Computed values

With r²SCAN, we obtain for a Zn atom (neighbours O at 1.92, 1.94, 1.97 and 2.01 Å; nearest metal Zn at 2.72 Å) in a-InGaZnO<sub>4</sub> (no defects, quench #3) (remark: not checked against measurements; a learned potential made the glass) an initial-state Zn 1s core-level shift (CLS) from the mean Zn binding energy in the defect-free film of 0.21 eV.
Calculations on a Zn atom (bonded to 4 O; 3.18 Å from the defect) at interstitial H (charge -1; as a hydroxyl; nearest metals Zn at 2.5 Å, In at 2.6 Å, Zn at 2.6 Å, Zn at 2.9 Å and Zn at 3.0 Å) in amorphous In-Ga-Zn oxide (In:Ga:Zn = 1:1:2) with r²SCAN (remark: not checked against measurements; a learned potential made the glass; it may ionize in a larger cell; metals trap two of the electrons, and in HSE06 such forms are almost never as stable as charge +1; includes a lasting rearrangement of the glass; without the cell's charged background, about 0.2 eV higher per unit of positive charge; with the core hole its sign may differ) yield an initial-state Zn 1s core-level shift (CLS) from the mean Zn binding energy in the defect-free film of -0.02 eV and an initial-state ΔBE(Zn 1s) vs. the same atom without the defect of 0.02 eV.
With r²SCAN, we obtain for a Zn atom (bonded to 4 O; 2.99 Å from the defect) at an O vacancy holding two H (charge +2; as one H on metal and a hydroxyl; the missing O was bonded to 1 In and 3 Zn; nearest metals Zn at 1.7 Å, Zn at 2.2 Å, Zn at 2.2 Å, In at 2.5 Å and Zn at 3.0 Å) in amorphous multicomponent oxide with In, Ga and Zn cations in a mole ratio of 2:1:3 (remark: not checked against measurements; a learned potential made the glass; without the cell's charged background, about 0.2 eV higher per unit of positive charge; with the core hole its sign may differ) an initial-state Zn 1s core-level shift (CLS) from the mean Zn binding energy in the defect-free film of -0.13 eV and an initial-state ΔBE(Zn 1s) vs. the same atom without the defect of -0.07 eV.
With r²SCAN, we obtain for a Zn atom (bonded to 4 O; 3.95 Å from the defect) at interstitial H (charge -1; as a hydroxyl; nearest metals Zn at 2.5 Å, Zn at 2.5 Å, Zn at 2.5 Å, Zn at 2.6 Å and Zn at 3.1 Å) in amorphous In-Ga-Zn oxide (In:Ga:Zn = 1:1:4) (remark: not checked against measurements; a learned potential made the glass; metals trap two of the electrons, and in HSE06 such forms are almost never as stable as charge +1; without the cell's charged background, about 0.2 eV higher per unit of positive charge; with the core hole its sign may differ) an initial-state Zn 1s core-level shift (CLS) from the mean Zn binding energy in the defect-free film of 0.33 eV and an initial-state ΔBE(Zn 1s) vs. the same atom without the defect of 0.13 eV.
Calculations on a Zn atom (bonded to 5 O; 3.95 Å from the defect) at an O vacancy (charge +2; the missing O was bonded to 1 In and 3 Zn; nearest metals Zn at 1.9 Å, In at 2.6 Å, Zn at 2.7 Å, Zn at 2.7 Å and Zn at 3.1 Å) in a-InZnO (In:Zn = 1:3) with r²SCAN (remark: not checked against measurements; a learned potential made the glass; without the cell's charged background, about 0.2 eV higher per unit of positive charge; with the core hole its sign may differ) yield an initial-state Zn 1s core-level shift (CLS) from the mean Zn binding energy in the defect-free film of -0.15 eV and an initial-state ΔBE(Zn 1s) vs. the same atom without the defect of 0.11 eV.